gas-phase reaction Pb(NEt2)4 → Pb(NHEt)(NEt2)3 + C2H4 by ωB97M-V//PBE0-D3(BJ) (remark: not checked against measurements) → ΔH^‡(298 K), single step 245.5 kJ mol⁻¹, Δ‡G (one step, 298 K, 1 bar) 245 kJ mol⁻¹, Δ‡G (one step, 500 K, 1 bar) 246 kJ mol⁻¹, Δ‡G (one step, 700 K, 1 bar) 246 kJ mol⁻¹
the gas-phase oxidative addition Rh(acac) + H2O → RhH(acac)(OH), acac: acetylacetonate by r2SCAN-D4//ωB97X-D3(BJ) (remark: the same calculation in ωB97M-V missed its lab check on activation energies; a ground state's spin is unsure) → Δ‡H at 298 K (singlet PES, referenced to separated reactants) -55.3 kJ mol⁻¹
gas-phase reaction SnH3(vinyl) → SnH4 + C2H2 by r2SCAN-D4//PBE0-D3(BJ) (remark: not checked against measurements) → ΔH^‡(298 K), single step 328.0 kJ mol⁻¹
the gas-phase reaction Ti(OMe)4 + H2 → TiH(OMe)3 + MeOH by r2SCAN-D4//PBE0-D3(BJ) (remark: not checked against measurements; the saddle lies below the separated products) → one-step activation enthalpy at 298 K relative to the separated reactants 126.8 kJ mol⁻¹
gas-phase reaction HF + SiH(NH2)3 → H2 + SiF(NH2)3, second reactant: a molecular model of a hydride on nitride; surface modeled: silicon nitride by ωB97M-V//ωB97X-D3(BJ) (remark: not checked against measurements) → Δ‡H at 298 K (singlet PES, referenced to separated reactants) 76.1 kJ mol⁻¹
gas-phase reaction Fe(acac)2 + H2O → Fe(OH)(acac) + Hacac, acac: acetylacetonato by PBE0-D3(BJ)//ωB97M-V (remark: not checked against measurements; the saddle lies below the separated products; the barrier from the reactants' complex may be much higher) → one-step activation enthalpy at 298 K relative to the separated reactants 18.6 kJ mol⁻¹
gas-phase abstraction Mo(PhEt)2 + H → Mo(cyclo[C(CH2CH2)CHCHCHCHCH])(PhEt) + H2, PhEt: ethylbenzene by r2SCAN-D4//ωB97X-D3(BJ) (remark: the same calculation in ωB97M-V missed its lab check on activation energies) → ΔH‡ (298 K, doublet path, vs. separated reactants) 14.2 kJ mol⁻¹
gas-phase protolysis Mo(CH2CHCH2)Cp(CO)2 + N2H4 → Mo(NH2NH)Cp(CO)2 + CH3CHCH2 by PBE0-D3(BJ)//ωB97X-D3(BJ) (remark: the same calculation in ωB97M-V missed its lab check on activation energies) → Δ‡H at 298 K (singlet PES, referenced to separated reactants) 99.6 kJ mol⁻¹